Calculations on the S_Sb defect in CuAu-ordered Ga2SbAs (#115) (1 of 8 replaced) with PBE+D3(BJ) (remark: doubtful: it includes the strain energy of another functional's geometry) yield an energy of substitution of -0.5 eV.